{"formula": "Cs3RhO3 (cesium rhodium oxide)", "sg": "Cmcm", "xc": "r²SCAN+rVV10", "energy separation between the two highest valence bands [eV]": 0.00}
{"formula": "LaAsP4", "sg": "P21/m", "xc": "r²SCAN", "energy separation between the two highest valence bands [eV]": 0.00}